orthorhombic NbTi2CN2 (Immm) | PBEsol | density of states N(E) averaged over approximately EF ± 0.4 eV 0.366 states/eV per atom
2H-GaP, (11-20) facet, 3.8 Å thick layer | RPBE+D3 | IP 5.59 eV [experiment: GaP (F-43m): ionisation energy 6.05 eV]
monoclinic ordered W0.5Mo0.5SSe (Pm), ultrathin sheet, 1L | r²SCAN+D3(BJ) | me* 0.42 m₀
monoclinic InSc2N3 (P2_1/m) | PBEsol | V/N 11.6 Å³/atom